Within DD-PBE0 on HSE06 geometries, an Au substitutional next to an In substitutional in silicon (charge 0, spin 1, about C3v symmetry, nucleus: Au with 3 Si at 2.40 to 2.41 Å and 1 In at 2.75 Å, part of the defect and with the most spin) (remark: transition-metal guests' couplings missed their lab check; the ground state is unsure; the orbital term is left out, and may be large) is found to have a ¹⁹⁷Au Fermi contact term a_iso of -31.4 MHz and a ¹⁹⁷Au anisotropic hyperfine coupling b (A_∥ = a + 2b) of -9.34 MHz.